PET-OMAD-S (machine-learned potential) gives ordered AlP0.875As0.125 (R3m, #160) (+0.75% (0001) biaxial strain) a strain energy per atom of 1.273 meV atom⁻¹ and a mean biaxial stress (tension positive) of 1.288 GPa.
PET-MAD-S 1.6+D3(BJ) (machine-learned potential) predicts that ordered MoS1.25Se0.75 (Pm, #6) (+1.6% (001) biaxial strain) has a strain energy per atom of 7.003 meV atom⁻¹ and a mean biaxial stress (tension positive) of 3.552 GPa.
LDA predicts that MoSSe (P63mc, #186) (+1.5% (0001) biaxial strain) has a strain energy per atom of 6.267 meV atom⁻¹ and a mean biaxial stress (tension positive) of 3.790 GPa.
PBE predicts that cubic BaZrO3 (Pm-3m, #221) (+2% (111) biaxial strain) has a strain energy per atom of 10.07 meV atom⁻¹ and a mean biaxial stress (tension positive) of 5.472 GPa.
PBEsol gives In2GaPAs2 (Cm, #8) ([001] axis strained uniaxially by -1%) a strain energy per atom of 0.743 meV atom⁻¹ and a tension-positive uniaxial stress of -0.913 GPa.
MACE-MPA-0+D3(BJ) (machine-learned potential) gives 1T-SnS2 (+0.75% [11-20]/[0001] shear strain) a strain energy per atom of 0.051 meV atom⁻¹ and a shear stress τ of 0.100 GPa.
MEAM (force field) gives Pd3Cu (Cmmm, #65) (+1.6% (001) biaxial strain) a strain energy per atom of 5.051 meV atom⁻¹ and a mean biaxial stress (tension positive) of 3.650 GPa.
PET-OMat-S (machine-learned potential) gives GeHf2O6 (C222, #21) (+1% (100) biaxial strain) a strain energy per atom of 1.020 meV atom⁻¹ and a mean biaxial stress (tension positive) of 0.761 GPa.
PBE+D3(BJ) predicts that ordered InSe0.5S0.5 (P-6m2, #187) ([11-20] axis strained uniaxially by -0.5%) has a strain energy per atom of 0.137 meV atom⁻¹ and a tension-positive uniaxial stress of -0.297 GPa.
PBEsol predicts that SrScSn2Si2 (Amm2, #38) (-1% (001) biaxial strain) (remark: doubtful) has a strain energy per atom of 1.769 meV atom⁻¹.
MACE-MPA-0 (machine-learned potential) gives ordered LiTa0.5Nb0.5O3 (R-3, #148) (-1.5% (0001) biaxial strain) a strain energy per atom of 3.986 meV atom⁻¹ and a mean biaxial stress (tension positive) of -3.918 GPa.
CHGNet 0.3.0 (machine-learned potential) gives Ba3ZrTi2O9 (P4mm) (-3.6% biaxial strain in the (001) plane) a strain energy per atom of 14.32 meV atom⁻¹ and a mean biaxial stress (tension positive) of -2.994 GPa.
rigid-ion Morse (force field) predicts that cuprite (Cu2O) (+1.2% (001) biaxial strain) has a strain energy per atom of -0.305 meV atom⁻¹ and a mean biaxial stress (tension positive) of -0.322 GPa.
GFN1-xTB (tight binding) gives Ti2VCN2 (P-3m1) (+1.6% uniaxial strain along [0001], other dimensions held) a strain energy per atom of 2.839 meV atom⁻¹ and a tension-positive uniaxial stress of 5.614 GPa.
PET-MAD-S 1.6 (machine-learned potential) gives rutile TiO2 (P42/mnm, #136) (-1% (001) biaxial strain) a strain energy per atom of 2.386 meV atom⁻¹ and a mean biaxial stress (tension positive) of -3.740 GPa.
PET-MAD-S 1.6+D3(BJ) (machine-learned potential) gives LiHgP (F-43m, #216) (+3% biaxial (111) strain at constant perpendicular cell length) a strain energy per atom of 14.12 meV atom⁻¹ and a mean biaxial stress (tension positive) of 3.767 GPa.